Relaxed structures from a DFT study of atomic H adsorbed on Si-terminated Mo3Si(110) precovered with 14.8 Si per nm²

They can include metastable forms and reference structures, such as a clean host or a free molecule. Learned potentials proposed many of the starting structures, and made any amorphous part.

A slab (HMo48Si44), relaxed in rev-vdW-DF2 with the first 32 atoms held:
93
Lattice="11.9807 0 0 -3.9936 11.2955 0 0 0 25" pbc="T T F"
Si 5.99 0 6
Si 9.984 1.412 6
Si 1.997 2.824 6
Si 5.99 4.236 6
Si -1.997 5.648 6
Si 1.997 7.06 6
Si 5.99 8.472 6
Si -1.997 9.884 6
Mo 0.499 0.706 6.865
Mo 3.494 0.706 6.865
Mo -0.499 3.53 6.865
Mo 8.486 3.53 6.865
Mo 4.493 6.354 6.865
Mo 7.488 6.354 6.865
Mo 0.499 9.178 6.865
Mo 3.494 9.178 6.865
Mo 7.987 0.706 7.729
Mo 5.99 2.118 7.729
Mo 3.994 3.53 7.729
Mo 1.997 4.942 7.729
Mo 0 6.354 7.729
Mo -1.997 7.766 7.729
Mo 7.987 9.178 7.729
Mo 5.99 10.589 7.729
Mo 1.498 2.118 8.594
Mo 10.483 2.118 8.594
Mo 6.489 4.942 8.594
Mo 9.485 4.942 8.594
Mo 2.496 7.766 8.594
Mo 5.491 7.766 8.594
Mo -1.498 10.589 8.594
Mo 1.498 10.589 8.594
Si 0.004 -0.001 9.446
Si 3.996 1.396 9.429
Si -0.017 4.236 9.442
Si 3.99 5.648 9.433
Si 3.996 9.875 9.438
Si 7.998 2.83 9.469
Si 7.987 7.059 9.467
Si -0.003 8.484 9.462
Mo 9.443 0.66 10.29
Mo 6.537 0.77 10.32
Mo 5.472 3.475 10.305
Mo 2.51 3.587 10.324
Mo 1.456 6.315 10.33
Mo -1.474 6.41 10.301
Mo -2.512 9.13 10.335
Mo 6.544 9.221 10.303
Mo 2 0.721 11.115
Mo 0.014 2.117 11.133
Mo 5.976 6.347 11.129
Mo 1.994 9.176 11.111
Mo 9.972 3.521 11.208
Mo 7.971 4.94 11.164
Mo 3.967 7.761 11.153
Mo -0.008 10.594 11.237
Mo 4.366 2.029 12.083
Mo 0.366 4.785 12.127
Mo 3.626 5.067 12.109
Mo 4.41 10.472 12.117
Mo 7.615 10.718 12.149
Mo 8.355 7.692 12.217
Mo -0.378 7.858 12.21
Mo 7.546 2.216 12.308
Si 6.105 0.08 12.699
Si 9.981 1.273 12.65
Si 5.946 4.141 12.737
Si -2.011 5.774 12.685
Si 5.976 8.58 12.672
Si 2.036 2.978 12.787
Si 1.922 6.864 12.786
Si -2.079 9.756 12.792
Si 1.113 0.922 13.625
Si 3.144 8.784 13.603
Si 0.876 9.511 13.645
Si 5.093 6.519 13.689
Si 3.424 0.231 13.753
Si -1.031 3.272 13.759
Si 8.631 3.929 13.846
Si 7.444 5.995 13.886
Si 4.004 3.614 14.263
Si -0.315 6.141 14.302
Si 8.459 0.537 14.391
Si 5.425 1.655 14.437
Si 7.404 9.45 14.407
Si 3.06 5.831 14.732
Si -1.279 8.313 14.671
Si 11.054 0.576 14.778
Si 0.936 4.168 14.796
Si 4.939 9.555 14.889
Si 8.529 7.608 15.227
Si 7.482 2.424 15.327
H -0.491 8.842 15.85

A slab (HMo48Si44), relaxed in rev-vdW-DF2 with the first 32 atoms held:
93
Lattice="11.9807 0 0 -3.9936 11.2955 0 0 0 25" pbc="T T F"
Si 5.99 0 6
Si 9.984 1.412 6
Si 1.997 2.824 6
Si 5.99 4.236 6
Si -1.997 5.648 6
Si 1.997 7.06 6
Si 5.99 8.472 6
Si -1.997 9.884 6
Mo 0.499 0.706 6.865
Mo 3.494 0.706 6.865
Mo -0.499 3.53 6.865
Mo 8.486 3.53 6.865
Mo 4.493 6.354 6.865
Mo 7.488 6.354 6.865
Mo 0.499 9.178 6.865
Mo 3.494 9.178 6.865
Mo 7.987 0.706 7.729
Mo 5.99 2.118 7.729
Mo 3.994 3.53 7.729
Mo 1.997 4.942 7.729
Mo 0 6.354 7.729
Mo -1.997 7.766 7.729
Mo 7.987 9.178 7.729
Mo 5.99 10.589 7.729
Mo 1.498 2.118 8.594
Mo 10.483 2.118 8.594
Mo 6.489 4.942 8.594
Mo 9.485 4.942 8.594
Mo 2.496 7.766 8.594
Mo 5.491 7.766 8.594
Mo -1.498 10.589 8.594
Mo 1.498 10.589 8.594
Si 0.002 -0.001 9.43
Si 3.981 1.399 9.443
Si -0.006 4.239 9.443
Si 3.999 5.659 9.441
Si 3.995 9.879 9.443
Si 7.98 2.832 9.462
Si 7.987 7.058 9.464
Si -0.007 8.483 9.464
Mo 9.427 0.669 10.306
Mo 6.527 0.766 10.324
Mo 5.465 3.479 10.312
Mo 2.518 3.604 10.297
Mo 1.451 6.311 10.319
Mo -1.469 6.392 10.303
Mo -2.522 9.124 10.328
Mo 6.529 9.226 10.311
Mo 0.014 2.12 11.108
Mo 9.974 3.508 11.131
Mo 6.001 6.35 11.149
Mo 2.006 9.161 11.112
Mo 1.987 0.695 11.167
Mo 7.993 4.933 11.186
Mo 4.01 7.769 11.158
Mo 0.009 10.594 11.219
Mo 4.366 2.006 12.101
Mo 3.636 5.092 12.131
Mo 7.611 10.744 12.099
Mo 0.397 4.812 12.186
Mo 8.367 7.638 12.216
Mo -0.425 7.847 12.21
Mo 4.428 10.477 12.156
Mo 7.514 2.189 12.308
Si 6.092 0.039 12.706
Si 10.016 1.334 12.656
Si 2.089 2.995 12.688
Si 5.933 4.128 12.742
Si -1.943 5.77 12.722
Si 1.977 6.923 12.712
Si 6.076 8.644 12.735
Si -2.053 9.717 12.76
Si 2.956 8.956 13.618
Si 3.272 0.309 13.739
Si 0.967 1.053 13.674
Si -1.209 3.492 13.652
Si 4.972 6.682 13.705
Si 0.653 9.569 13.69
Si 8.457 3.972 13.844
Si 7.266 6.016 13.861
Si 4.023 3.6 14.275
Si 8.067 9.361 14.305
Si 8.685 0.473 14.433
Si 5.472 1.636 14.426
Si 0.647 5.951 14.515
Si 0.88 3.477 14.741
Si 3.122 5.759 14.832
Si -0.93 7.685 14.771
Si 4.958 9.34 14.789
Si 11.149 0.159 14.903
Si 8.712 7.326 15.183
Si 7.545 2.322 15.321
H -0.425 8.571 15.895

A slab (HMo48Si44), relaxed in rev-vdW-DF2 with the first 32 atoms held:
93
Lattice="11.9807 0 0 -3.9936 11.2955 0 0 0 25" pbc="T T F"
Si 5.99 0 6
Si 9.984 1.412 6
Si 1.997 2.824 6
Si 5.99 4.236 6
Si -1.997 5.648 6
Si 1.997 7.06 6
Si 5.99 8.472 6
Si -1.997 9.884 6
Mo 0.499 0.706 6.865
Mo 3.494 0.706 6.865
Mo -0.499 3.53 6.865
Mo 8.486 3.53 6.865
Mo 4.493 6.354 6.865
Mo 7.488 6.354 6.865
Mo 0.499 9.178 6.865
Mo 3.494 9.178 6.865
Mo 7.987 0.706 7.729
Mo 5.99 2.118 7.729
Mo 3.994 3.53 7.729
Mo 1.997 4.942 7.729
Mo 0 6.354 7.729
Mo -1.997 7.766 7.729
Mo 7.987 9.178 7.729
Mo 5.99 10.589 7.729
Mo 1.498 2.118 8.594
Mo 10.483 2.118 8.594
Mo 6.489 4.942 8.594
Mo 9.485 4.942 8.594
Mo 2.496 7.766 8.594
Mo 5.491 7.766 8.594
Mo -1.498 10.589 8.594
Mo 1.498 10.589 8.594
Si 4.001 1.393 9.444
Si -0.011 4.235 9.433
Si 3.992 5.651 9.444
Si 3.991 9.876 9.445
Si 0.006 0.005 9.451
Si 7.991 2.819 9.455
Si 7.975 7.05 9.45
Si 0.004 8.486 9.455
Mo 9.444 0.65 10.288
Mo 6.523 0.758 10.332
Mo 5.463 3.482 10.305
Mo 2.503 3.566 10.327
Mo 1.468 6.316 10.319
Mo -1.48 6.403 10.296
Mo -2.529 9.133 10.305
Mo 6.54 9.231 10.296
Mo 2.005 0.714 11.122
Mo 0.019 2.105 11.14
Mo 2.009 9.186 11.131
Mo 9.988 3.517 11.186
Mo 7.985 4.915 11.174
Mo 5.993 6.338 11.162
Mo 3.991 7.768 11.181
Mo -0.002 10.58 11.249
Mo 4.356 2.027 12.109
Mo 0.366 4.787 12.1
Mo 3.587 5.061 12.101
Mo 8.406 7.657 12.142
Mo -0.367 7.86 12.128
Mo 4.366 10.511 12.137
Mo 7.597 2.252 12.213
Mo 7.57 10.705 12.211
Si 9.953 1.292 12.649
Si -1.976 5.792 12.711
Si 6.013 8.639 12.664
Si -2.108 9.728 12.737
Si 6.062 0.181 12.775
Si 2.015 2.996 12.813
Si 5.918 4.078 12.757
Si 1.898 6.859 12.795
Si 1.056 0.953 13.616
Si 4.883 6.692 13.644
Si 3.198 8.755 13.62
Si 3.282 0.227 13.713
Si -1.063 3.341 13.749
Si 7.193 6.037 13.658
Si 0.92 9.495 13.674
Si 8.615 4.037 13.789
Si 4.048 3.594 14.263
Si -0.255 6.332 14.276
Si 8.312 0.735 14.357
Si 7.044 9.649 14.592
Si 5.052 1.458 14.691
Si -1.106 8.621 14.657
Si 10.995 0.794 14.8
Si 0.856 4.288 14.796
Si 3.03 5.731 14.771
Si 8.551 7.868 14.812
Si 7.205 2.637 15.077
Si 4.66 9.83 15.088
H 8.42 6.97 16.016

A slab (HMo48Si44), relaxed in rev-vdW-DF2 with the first 32 atoms held:
93
Lattice="11.9807 0 0 -3.9936 11.2955 0 0 0 25" pbc="T T F"
Si 5.99 0 6
Si 9.984 1.412 6
Si 1.997 2.824 6
Si 5.99 4.236 6
Si -1.997 5.648 6
Si 1.997 7.06 6
Si 5.99 8.472 6
Si -1.997 9.884 6
Mo 0.499 0.706 6.865
Mo 3.494 0.706 6.865
Mo -0.499 3.53 6.865
Mo 8.486 3.53 6.865
Mo 4.493 6.354 6.865
Mo 7.488 6.354 6.865
Mo 0.499 9.178 6.865
Mo 3.494 9.178 6.865
Mo 7.987 0.706 7.729
Mo 5.99 2.118 7.729
Mo 3.994 3.53 7.729
Mo 1.997 4.942 7.729
Mo 0 6.354 7.729
Mo -1.997 7.766 7.729
Mo 7.987 9.178 7.729
Mo 5.99 10.589 7.729
Mo 1.498 2.118 8.594
Mo 10.483 2.118 8.594
Mo 6.489 4.942 8.594
Mo 9.485 4.942 8.594
Mo 2.496 7.766 8.594
Mo 5.491 7.766 8.594
Mo -1.498 10.589 8.594
Mo 1.498 10.589 8.594
Si 3.998 1.39 9.436
Si 7.991 2.818 9.44
Si -0.007 4.24 9.41
Si 3.998 9.882 9.443
Si -3.986 11.283 9.437
Si 3.996 5.654 9.456
Si 7.99 7.066 9.453
Si 0.002 8.486 9.466
Mo 9.464 0.655 10.317
Mo 6.528 0.768 10.328
Mo 5.456 3.493 10.297
Mo 2.54 3.588 10.31
Mo 1.467 6.287 10.312
Mo -1.485 6.416 10.321
Mo -2.536 9.119 10.339
Mo 6.556 9.221 10.322
Mo 1.987 0.74 11.107
Mo -0.013 2.122 11.069
Mo 7.977 4.947 11.123
Mo 6.007 6.361 11.141
Mo 9.979 3.534 11.16
Mo 3.979 7.762 11.15
Mo 1.997 9.187 11.163
Mo -0.022 10.595 11.267
Mo 4.418 2.021 12.121
Mo 0.338 4.789 12.072
Mo 4.382 10.468 12.1
Mo 7.642 2.271 12.16
Mo 3.557 5.056 12.219
Mo -0.379 7.839 12.172
Mo 7.549 10.745 12.188
Mo 8.476 7.667 12.326
Si 6.06 0.187 12.736
Si 9.956 1.353 12.734
Si 1.984 2.942 12.675
Si 5.896 4.082 12.718
Si -1.996 5.701 12.744
Si 1.896 6.889 12.716
Si 5.977 8.579 12.673
Si -2.11 9.859 12.721
Si 1.11 0.918 13.65
Si 5.145 6.435 13.642
Si 3.076 8.85 13.693
Si 0.771 9.536 13.723
Si 3.403 0.26 13.878
Si 10.259 3.522 13.861
Si 7.433 5.945 13.888
Si 7.868 0.755 14.285
Si -0.048 6.246 14.305
Si 7.839 3.657 14.356
Si -1.608 8.235 14.403
Si 7.147 9.527 14.516
Si 0.607 3.926 14.583
Si 3.067 3.972 14.638
Si 4.61 2.171 14.652
Si 11.048 0.655 14.805
Si 3.078 6.407 14.777
Si 4.738 9.939 14.938
Si 8.317 7.638 15.344
Si 6.692 2.166 15.772
H 6.701 2.076 17.272

A slab (HMo48Si44), relaxed in rev-vdW-DF2 with the first 32 atoms held:
93
Lattice="11.9807 0 0 -3.9936 11.2955 0 0 0 25" pbc="T T F"
Si 5.99 0 6
Si 9.984 1.412 6
Si 1.997 2.824 6
Si 5.99 4.236 6
Si -1.997 5.648 6
Si 1.997 7.06 6
Si 5.99 8.472 6
Si -1.997 9.884 6
Mo 0.499 0.706 6.865
Mo 3.494 0.706 6.865
Mo -0.499 3.53 6.865
Mo 8.486 3.53 6.865
Mo 4.493 6.354 6.865
Mo 7.488 6.354 6.865
Mo 0.499 9.178 6.865
Mo 3.494 9.178 6.865
Mo 7.987 0.706 7.729
Mo 5.99 2.118 7.729
Mo 3.994 3.53 7.729
Mo 1.997 4.942 7.729
Mo 0 6.354 7.729
Mo -1.997 7.766 7.729
Mo 7.987 9.178 7.729
Mo 5.99 10.589 7.729
Mo 1.498 2.118 8.594
Mo 10.483 2.118 8.594
Mo 6.489 4.942 8.594
Mo 9.485 4.942 8.594
Mo 2.496 7.766 8.594
Mo 5.491 7.766 8.594
Mo -1.498 10.589 8.594
Mo 1.498 10.589 8.594
Si 0.004 0.008 9.444
Si 3.994 1.394 9.43
Si -0.013 4.236 9.438
Si 3.997 5.654 9.443
Si 0.006 8.484 9.443
Si 3.987 9.874 9.435
Si 7.991 2.826 9.457
Si 7.988 7.049 9.464
Mo 9.436 0.659 10.294
Mo 6.519 0.792 10.33
Mo 5.466 3.477 10.307
Mo 2.503 3.577 10.325
Mo 1.471 6.306 10.325
Mo -1.479 6.389 10.309
Mo -2.52 9.13 10.317
Mo 6.569 9.23 10.28
Mo 1.989 0.728 11.117
Mo 0.006 2.11 11.121
Mo 6.015 6.343 11.147
Mo 2.007 9.176 11.131
Mo 9.964 3.498 11.181
Mo 7.989 4.912 11.17
Mo 4.004 7.771 11.179
Mo -0.008 10.597 11.238
Mo 4.356 2.028 12.09
Mo 0.351 4.777 12.128
Mo 3.595 5.068 12.101
Mo -0.359 7.857 12.1
Mo 4.41 10.52 12.053
Mo 8.47 7.667 12.22
Mo 7.567 10.705 12.218
Mo 7.55 2.197 12.346
Si 6.053 8.607 12.61
Si 6.086 0.06 12.704
Si 9.994 1.302 12.661
Si 5.924 4.136 12.744
Si -1.962 5.746 12.742
Si -2.087 9.825 12.727
Si 2.029 2.973 12.804
Si 1.905 6.864 12.781
Si 1.135 0.911 13.647
Si 4.894 6.694 13.622
Si 3.184 8.777 13.577
Si 0.825 9.462 13.681
Si 3.443 0.221 13.776
Si -1.096 3.352 13.755
Si 8.553 4.03 13.823
Si 7.219 6.05 13.75
Si 4.048 3.624 14.252
Si -0.098 6.306 14.298
Si -1.766 8.062 14.302
Si 8.505 0.767 14.438
Si 5.422 1.631 14.458
Si 7.088 9.543 14.58
Si 11.075 0.694 14.847
Si 0.904 4.173 14.785
Si 3.018 5.76 14.763
Si 4.748 9.805 15.007
Si 8.188 7.571 15.336
Si 7.405 2.585 15.355
H 4.173 9.683 16.398

A slab (Mo48Si44), relaxed in rev-vdW-DF2 with the first 32 atoms held:
92
Lattice="11.9807 0 0 -3.9936 11.2955 0 0 0 25" pbc="T T F"
Si 5.99 0 6
Si 9.984 1.412 6
Si 1.997 2.824 6
Si 5.99 4.236 6
Si -1.997 5.648 6
Si 1.997 7.06 6
Si 5.99 8.472 6
Si -1.997 9.884 6
Mo 0.499 0.706 6.865
Mo 3.494 0.706 6.865
Mo -0.499 3.53 6.865
Mo 8.486 3.53 6.865
Mo 4.493 6.354 6.865
Mo 7.488 6.354 6.865
Mo 0.499 9.178 6.865
Mo 3.494 9.178 6.865
Mo 7.987 0.706 7.729
Mo 5.99 2.118 7.729
Mo 3.994 3.53 7.729
Mo 1.997 4.942 7.729
Mo 0 6.354 7.729
Mo -1.997 7.766 7.729
Mo 7.987 9.178 7.729
Mo 5.99 10.589 7.729
Mo 1.498 2.118 8.594
Mo 10.483 2.118 8.594
Mo 6.489 4.942 8.594
Mo 9.485 4.942 8.594
Mo 2.496 7.766 8.594
Mo 5.491 7.766 8.594
Mo -1.498 10.589 8.594
Mo 1.498 10.589 8.594
Si 3.979 1.394 9.421
Si 7.993 2.824 9.437
Si -0.006 4.239 9.406
Si -3.987 11.284 9.436
Si 4.008 5.679 9.465
Si 7.982 7.064 9.464
Si -0.009 8.476 9.457
Si 3.999 9.869 9.454
Mo 9.46 0.658 10.311
Mo 6.532 0.772 10.312
Mo 5.462 3.493 10.282
Mo 2.557 3.61 10.267
Mo 1.474 6.302 10.3
Mo -1.491 6.408 10.324
Mo -2.564 9.116 10.348
Mo 6.525 9.214 10.35
Mo -0.018 2.127 11.095
Mo 9.97 3.526 11.137
Mo 7.967 4.946 11.14
Mo 1.988 0.712 11.183
Mo 6.002 6.359 11.167
Mo 4.001 7.774 11.23
Mo 2.006 9.189 11.162
Mo -0.007 10.587 11.172
Mo 0.369 4.804 12.024
Mo 4.425 2 12.061
Mo 7.643 2.252 12.127
Mo 4.378 10.523 12.113
Mo 7.579 10.76 12.142
Mo 3.553 5.068 12.209
Mo -0.417 7.865 12.162
Mo 8.458 7.602 12.307
Si 2.053 2.976 12.586
Si 5.999 0.148 12.696
Si 5.856 4.06 12.697
Si 1.862 6.879 12.74
Si -2.031 9.781 12.737
Si 9.985 1.313 12.763
Si -1.949 5.607 12.754
Si 6.04 8.667 12.823
Si 0.916 1.09 13.691
Si 5.022 6.609 13.65
Si 3.035 8.879 13.668
Si 0.698 9.561 13.691
Si 3.255 0.368 13.775
Si 9.732 3.435 13.85
Si 7.254 5.877 13.791
Si 7.653 0.732 14.281
Si 0.063 5.941 14.313
Si -1.638 7.653 14.349
Si 0.532 3.444 14.435
Si 8.228 9.51 14.373
Si 7.405 3.491 14.46
Si 4.716 2.211 14.583
Si 2.994 3.87 14.657
Si 4.904 9.947 14.715
Si 2.983 6.259 14.799
Si 11.002 0.177 14.864
Si 8.271 7.408 15.374
Si 6.555 1.951 16.137
